Calculated properties

We ran optB88-vdW//rev-vdW-DF2 on decomposition of adsorbed CCCCC to adsorbed CCCC and adsorbed atomic carbon on Si-terminated NiSi₂(111) (remark: not checked against measurements; the surface itself rearranges) and found that its reaction energy with each species adsorbed separately is 1.09 eV.

We ran r2SCAN+rVV10 on the point defect Cᵢ in InP (indium phosphide) (remark: the spin is unsure; a lower state may be missing; this charge state isn't settled) and found that its C local moment for q = 0 (PAW sphere) is 0.48 Bohr magnetons.

When migration of the Co interstitial in Ta in Im3̄m, no. 229 is calculated with r2SCAN (remark: not checked against measurements), the formation energy of the highest transition state for Co migration, referenced to bulk Co is 2.60 eV.

When the SiHI/TiSi(210) adsorption system (Si-terminated surface, crystal axes chosen so that b < c < a) is calculated with optB88-vdW//rev-vdW-DF2 (remark: the same calculation in rev-vdW-DF2 missed its lab check), the formation energy taking SiH₄(g), HI(g) and H₂(g) as reference states is -1.78 eV.

We ran PBE0-D3(BJ)/SMD//B3LYP-D4 on the aqueous cleavage of the Sn-O bond of Sn(OH)3-OIn(OH)2(H2O) (a cluster model of an oxide of In, Ga, Zn or Sn, such as IGZO or ITO) by H3PO4 (3 additional explicit waters, etchant concentration 1 mol L⁻¹, via initial coordination of the entering ligand to the metal, not the lowest route located) (remark: this method missed its lab check; the metal has fewer neighbors than in many solids, so may react far more easily than its film; the metal may hold too few waters; ωB97M-V's barriers on metals are below measured ones; forms with a further bridge, which can be much lower, were left out) and found that its activation free energy at 25 °C (largest rise from the reactants or any earlier minimum) is 67.9 kJ mol⁻¹.

We ran HSE06-D3(BJ)//r2SCAN+rVV10 on MoO2Br2 adsorbed on a full inhibitor layer of bis(dimethylamino)dimethylsilane (bound by SiMe2(NMe2)2 + H* → SiC4H12N* + C2H7N; 1.8 per nm²) on OH-terminated amorphous Al₂O₃ (7.2 OH nm⁻²) (in-plane cell area 1.11 nm²) (remark: not checked against measurements; includes a rearrangement of the surface; one patch of a glass that a learned potential made; the slab has a lower form) and found that its E_ads of the molecule (negative = bound) is -1.53 eV.

When dissociation of adsorbed cyclo[C(C(CH₂)₂)CCHC(CH₃)CHCH] into cyclo[C(C(CH)(CH₂))CCHC(CH₃)CHCH]* and H* on Ru(101̄5) is calculated with rev-vdW-DF2, the breaking C-H bond distance at the TS is 1.62 Å, the magnitude of the imaginary frequency at the transition state in the rigid-slab approximation is 929 cm⁻¹, the net Bader charge on the adsorbate in the activated complex is -1.15 e and the ZPE difference between transition state and initial state is -0.12 eV.

We ran HSE06 on r2SCAN+rVV10 geometries on polar orthorhombic Hf₀.₅Zr₀.₅O₂ whose cation sites are 6.25% Gd and 6.25% Sc, with 3.12% of the O sites vacant to compensate (0 GPa, one Hf₁₄Zr₁₄Gd₂Sc₂O₆₂ quasirandom supercell, lowest of the unconstrained ferroelectric switching paths found, 32 formula units) (remark: the polar phase is strongly distorted; 4f levels left out) and found that its calculated electronic band gap (at the transition state) is 5.35 eV.

When gaseous Al(NCO)3⁻ (doublet, anion of: tris(isocyanato)aluminium) is calculated with ωB97X-D3(BJ), the Hirshfeld charge q(Al) is 0.38 e, the Hirshfeld charge on each isocyanato ligand is -0.46 e, the Hirshfeld spin population on the Al atom is 0.76 and the Hirshfeld spin population on each isocyanato ligand is 0.08.

We ran r2SCAN on interstitial fluorine in amorphous indium gallium zinc oxide (In:Ga:Zn = 1:3:2) (site of a threefold-coordinated fluoride anion at charge -1, F bound to Zn at 2.07 and 2.11 Å and In at 2.16 Å, E_F at the bottom of the conduction band, ½F₂ reference) (remark: a learned potential made the glass; not checked against measurements; one site in one model) and found that its ΔE_f (charge -1) is -3.38 eV.

We ran ωB97M-V//ωB97X-D3(BJ) on the gas-phase reaction LaCl₃(AsH₃)⁻ → LaCl₃⁻ + AsH₃ (remark: not checked against measurements) and found that its E_diss at 0 K is 0.21 eV.

We ran transition-state theory on ωB97M-V//r2SCAN+rVV10 on the reaction O-Hf(NEtMe)3* + H2O → O-Hf(NEtMe)2(OH)* + HNEtMe (co-reactant's ligand exchange; following O-H* + Hf(NEtMe)4 → O-Hf(NEtMe)3* + HNEtMe; the grafted Hf is bonded to two O of the surface) on hydroxylated monoclinic HfO₂(1̄11) with 2.3 terminal and 2.3 bridging OH/nm² (in-plane supercell area 1.31 nm²) (remark: r2SCAN+rVV10 missed its lab check on barriers; a higher saddle may lie on the way; the barrier may be largely the molecule's release from another site) and found that its log₁₀ of the rate of crossing the barrier from the gas, per free site, in s⁻¹, at p = 1 Torr and T = 300 °C is 1.7, its log₁₀ of the rate of crossing the barrier from the gas, per free site, in s⁻¹, at p = 1 Torr and T = 400 °C is 1.7, its log10 k (s⁻¹) for barrier crossing from the adsorbed state, 100 °C is -3.8, its log10 k (s⁻¹) for barrier crossing from the adsorbed state, 200 °C is -0.3, its log10 k (s⁻¹) for barrier crossing from the adsorbed state, 300 °C is 2.0 and its log10 k (s⁻¹) for barrier crossing from the adsorbed state, 400 °C is 3.6.

When the gas-phase ligand exchange MoO2F2 + AlH3 → MoH(O)2F + AlH2F is calculated with ωB97M-V//ωB97X-D3(BJ), the κ_Eck at 100 °C for the highest-lying TS is 1, the κ_Eck at 200 °C for the highest-lying TS is 1, the κ_Eck at 300 °C for the highest-lying TS is 1 and the κ_Eck at 400 °C for the highest-lying TS is 1.

We ran r2SCAN-D4//ωB97X-D3(BJ) on the reaction MnI(CO)₃(g) + e⁻ → MnI(CO)₂⁻(g) + CO⁺(g) + e⁻ (remark: not checked against measurements; the double hybrid and the other functionals disagree; a ground state's spin is unsure) and found that its thermochemical threshold E_th(0 K) is 13.29 eV.

When a Zn atom (bonded to 3 O and 1 H; to 4 O without the defect; 2.00 Å from the defect) at an O vacancy holding one H (charge -1; as H on metal; the missing O was bonded to 2 Ga and 1 Zn; nearest metals Ga at 1.8 Å, Zn at 2.0 Å, Ga at 2.8 Å, Zn at 3.1 Å and Zn at 3.6 Å) in a-InGaZnO₄ (low density, 5.24 g/cc) is calculated with r2SCAN (remark: not checked against measurements; a learned potential made the glass; it may ionize in a larger cell; metals trap two of the electrons, and in HSE06 such forms are almost never as stable as charge +1; without the cell's charged background, about 0.2 eV higher per unit of positive charge; with the core hole its sign may differ), the initial-state chemical shift of the Zn 1s binding energy from its mean in the defect-free film is 0.30 eV and the Zn 1s BE shift (initial state only, same atom, defective minus pristine) is 0.43 eV.

When Mo(C6H6)2 adsorbed on a full inhibitor layer of butanethiol (bound by BuSH → C4H9* + S* + ½ H2; 2.7 per nm²) on clean W(110) surface (in-plane cell area 1.48 nm²) is calculated with transition-state theory on optB88-vdW//r2SCAN+rVV10 (remark: not checked against measurements; a structure isn't fully relaxed; with estimated vibrations), the Arrhenius activation energy E_a,des for desorption of the intact molecule, T = 250 °C is 0.82 eV, the log10 of the molecular desorption rate constant in s⁻¹ at 150 °C is 6.7, the log10 of the molecular desorption rate constant in s⁻¹ at 250 °C is 8.6 and the log10 of the molecular desorption rate constant in s⁻¹ at 350 °C is 9.8.